Calculated properties

Q: What does DFT-r2SCAN give for a defect pair of a Ga atom occupying a Zr lattice site and a F atom occupying an O lattice site in monoclinic ZrO2 (P21/c) (charge -2, on the O site with 3 Zr at 2.05 to 2.16 Å, atom: Zr with 6 O at 2.05 to 2.25 Å and 1 F at 2.21 Å, 2.2 Å from the defect)?
A: The ground-state Bader charge of Zr is 2.67 e and the change in Zr Bader charge relative to the perfect crystal is 0.00 e.